Computed values

| Formula | Space group | Method | Remark | Total magnetic moment per atom [Bohr magnetons per atom] |
|---|---|---|---|---|
| Ba3Y2Fe3O12 | R3 | r²SCAN+U | the magnetic order is undecided | 0.00 |
| ordered Cd<sub>0.5</sub>Zn<sub>0.5</sub>Cl<sub>2</sub> | Pmn2<sub>1</sub>, orthorhombic | r²SCAN+rVV10 | - | 0.00 |
| Cs2NaP | R3m | r²SCAN+rVV10 | - | 0.00 |
| CoAlGe | Pnma, orthorhombic | r2SCAN | - | 0.00 |
| Re3B | C2/m | r2SCAN | - | 0.00 |
| PaCoSbAs | P4/nmm, tetragonal | PBE | - | 0.00 |
| BeTi<sub>2</sub>N<sub>3</sub> | R3m, rhombohedral | r²SCAN+rVV10 | - | 0.00 |
| LiZnPS<sub>4</sub> | P-42c, tetragonal | r²SCAN+rVV10 | - | 0.00 |
| Ag2CuNbSe4 | I222 | vdW-DF-cx | - | 0.00 |
| MnFeIr<sub>2</sub> | P4/mmm, tetragonal | r2SCAN | - | 0.00 |
| SrCu2Sb2 | P4/nmm | r²SCAN+rVV10 | - | 0.00 |
| Gd6Ir2Al | Immm | r2SCAN | - | 0.00 |